ordered Hf0.5Ti0.5C (P4/nmm, no. 129), neutral C self-interstitial (C_i), 32 atoms/cell | r2SCAN | maximum host-atom displacement: 0.438 Å
Hf2CN (R3m, no. 160), neutral C self-interstitial (C_i), 28 atoms/cell | r2SCAN | maximum host-atom displacement: 0.258 Å